AlCoNb [No. 62], (010) slab, slab thickness = 5.8 Å / MS0 / electronic DOS in a window of about ±0.2 eV centered on the Fermi energy 0.757 states/eV per atom
RhIr3 [Fmmm] / SCAN+rVV10 / electronic DOS in a window of about ±0.4 eV centered on the Fermi energy 0.886 states/eV per atom
La2MgN2 [No. 139], substitutional Fe on the Mg site, on 1 of 5 sublattice sites / DFT-r2SCAN / unit cell dimension a 3.782 Å / lattice parameter c 13.33 Å / ⟨d_NN⟩ (dopant site, 2-fold coordination) 1.889 Å / ΔV/V (per-atom volumes) -2.215 %
Al3Cu4Zn [No. 51], neutral Zn antisite on the Cu site (site 2 of 2), 32-site supercell / DFT-r2SCAN / electronic DOS in a window of about ±0.4 eV centered on the Fermi energy 0.191 states/eV per atom
Ge11Sn [No. 146] / HISS / electronic DOS in a window of about ±0.4 eV centered on the Fermi energy 0.008 states/eV per atom
CdTe2Zn [No. 156] / HISS / calculated largest energy gap near the Fermi level 2.014 eV / calculated electronic gap between occupied and empty levels 2.014 eV
CGaTi3 [No. 65], neutral C vacancy, 30-site supercell / DFT-r2SCAN / mean outward displacement of first-shell atoms from the defect site -0.036 Å / largest displacement of a host atom 0.119 Å
GaSc3 [No. 221], (111) slab, slab thickness = 10.0 Å / r2SCAN+SOC / vacuum work function 3.72 eV
Ga8Sb7P [P3m1] / PET-OMat-S (machine-learned potential) / G_VRH 29.01 GPa / isotropic Young's modulus in the Voigt–Reuss–Hill (VRH) scheme 71.87 GPa / highest phonon frequency at q = 0 for the cell used in the calculation 305.0 cm⁻¹ / mixing enthalpy with respect to P63mc GaP and P63mc GaSb 19.62 meV atom⁻¹ / Poisson's ratio (Hill) 0.239 / empirical Vickers hardness estimate 4.380 GPa
AgCa2NRh [No. 123] / TM / electronic DOS in a window of about ±0.4 eV centered on the Fermi energy 0.391 states/eV per atom
AgCa2Pd3 [No. 166], neutral Pd vacancy, 24-atom supercell, referenced to the pure elements / vdW-DF2 (remark: doubtful: it includes the strain energy of another functional's geometry) / defect formation energy 1.29 eV
ScIrGa [Pnma], (100) surface, 6.3 Å film / DFT-PBEsol / electronic DOS in a window of about ±0.2 eV centered on the Fermi energy 0.627 states/eV per atom